First-principles data

Q: What does r²SCAN on HSE06 geometries give for Ga on Zn's site next to a vacancy of In in InGaZnO4 in P2/m (Ga and Zn ordered in rows, charge -1, spin 1/2, on the In site with 6 O at a mean 2.19 Å, about Cs symmetry, nucleus: In with 6 O at 2.15 to 2.21 Å, 3.83 Å from the atom with the most spin)?
A: The ¹¹⁵In nuclear quadrupole coupling constant is 141 MHz and the spin density integrated over the atom's Voronoi cell is 0.000 electrons.

Task: estimate the PBEsol on HSE06 geometries result for a magnesium–vacancy defect pair (Mg_In–V_In) in cubic In₂O₃ (charge -1, spin 1/2, on the In site with 6 O at a mean 2.18 Å and the In site with 6 O at a mean 2.19 Å, about C1 symmetry, nucleus: In with 6 O at 2.14 to 2.42 Å, 3.28 Å from the atom with the most spin).
Answer: ¹¹⁵In nuclear quadrupole coupling constant 191 MHz and spin density integrated over the atom's Voronoi cell -0.001 electrons